Simulation summary

Compound, Space group, System, Functional, Remark, Result
AgInSn, P42/mmc, -, LDA, -, lowest optical phonon at the zone centre (negative if imaginary) 47.17 cm⁻¹
HfZrCu2, P4mm, -, PBEsol, -, lowest optical phonon at the zone centre (negative if imaginary) 125.7 cm⁻¹; resistivity from phonons at 300 K (in the basal plane) 15.17 μΩ cm; resistivity from phonons at 300 K (along c) 20.54 μΩ cm; electron-phonon coupling constant λ 0.352; electrons' mean free path at 300 K 6.947 nm
SiSSe, C2/m, under 3 GPa, LDA, doubtful: it relaxed to a cell whose proportions differ from the given one's by over 8%, lowest optical phonon at the zone centre (negative if imaginary) 86.10 cm⁻¹
SrCdCu4O6, Pmm2, "(001) biaxial strain, ε = +3.6%", r2SCAN, -, lowest optical phonon at the zone centre (negative if imaginary) 53.45 cm⁻¹